Computed values

At the r2SCAN meta-GGA level, YAlGeO5 [Pbam] shows an energy separation between the two highest valence bands of 0.00 eV. At the r2SCAN meta-GGA level, Rb2AcNpO6 [Fm-3m] shows an energy separation between the two highest valence bands of 0.00 eV.